Simulation summary

At the GGA-PBEsol level, a (0001) film of Cr2Mn (about 12 Å thick ({111} on the underlying cubic axes), with Mo for the outermost Cr) shows a magnetic moment of 0.18 μ_B/atom.
At the HSE level, a film with its surfaces parallel to the (001) planes of AuCa4Pt (about 11 Å thick (on the ordered crystal's own axes), with Eu for the outermost Ca) shows a magnetic moment of 0.62 μ_B/atom.
According to r²SCAN, the (001) surface of PuSb [Fm-3m] (15.4 Å film) has a magnetic moment of 2.51 μ_B/atom.
At the GGA-PBEsol level, a film with its surfaces parallel to the (10-10) planes of CoGeNi (about 11 Å thick (on the ordered crystal's own axes), with Pt for the outermost Co) shows a magnetic moment of 0.04 μ_B/atom.
At the SCAN+rVV10 level, Ba2NiF6 [P-3m1] shows a magnetic moment of 0.22 μ_B/atom.
At the GGA-PBEsol level, the ErOs2Si2(100) surface [I4/mmm, #139] (4.1 Å film) shows a magnetic moment of 0.58 μ_B/atom.
According to r²SCAN, vanadium dioxide (VO2) [Cmcm, #63] has a magnetic moment of 0.33 μ_B/atom.
According to r²SCAN, the Co9MoTa2(0001) surface [P-3m1, #164] (6.2 Å film) has a magnetic moment of 0.75 μ_B/atom.
At the optPBE-vdW level, Cl5CsKNi [Imm2, #44] shows a magnetic moment of 0.12 μ_B/atom.
At the r²SCAN level, the Ge2NiPd2V(001) surface [P-4m2, #115] (6.6 Å film) shows a magnetic moment of 0.41 μ_B/atom.
At the r2SCAN+D3(BJ) level, a nanosheet of SSe7Sn3V [Pm, #6] (2 layers) shows a magnetic moment of 0.08 μ_B/atom.
According to BEEF-vdW, a film with its surfaces parallel to the (110) planes of Co2Pt (about 7 Å thick ({100} on the underlying cubic axes), with Rh for the outermost Co) has a magnetic moment of 0.97 μ_B/atom.